| Formula | Symmetry | Case | Theory | Remark | Result |
|---|---|---|---|---|---|
| gas-phase DI channel e⁻ + SiOBr2 → 2e⁻ + SiOBr⁺ + Br | - | - | B2GP-PLYP-D3(BJ)//ωB97X-D3(BJ) | not checked against measurements | thermochemical onset at 0 K 12.51 eV |
| cubic Y2O3 | Ia-3 | W on Y's site, on the 8a site with 6 O neighbours at a mean 2.28 Å | DD-RSH-CAM | - | nearest-neighbor W-O distance (charge state 0) 2.19 angstrom; off-center displacement of W (charge state 0) 0.00 angstrom; nearest-neighbor W-O distance (charge state -1) 2.18 angstrom; off-center displacement of W (charge state -1) 0.12 angstrom |